Simulation summary

[r²SCAN+rVV10] CaRu2Si2 (space group I4/mmm): formation energy = -0.77 eV/atom
[r²SCAN+rVV10] Ag2InS2I (space group I-4m2): formation energy = -0.43 eV/atom
[r²SCAN] Ti2Nb (space group P-3m1): net magnetic moment = 0.00 μB/atom
[r²SCAN] KCuZrS3 (space group Cmcm): net magnetic moment = 0.00 μB/atom
[r²SCAN] RbC4N3 (space group P-1): calculated band gap = 4.05 eV
[r²SCAN] cadmium pyrophosphate (space group C2/m): calculated band gap = 3.74 eV
[r²SCAN] K2AgP (space group Cmcm): net magnetic moment = 0.00 μB/atom
[r²SCAN] ScSeI (space group Pmmn): electronic permittivity = 6.05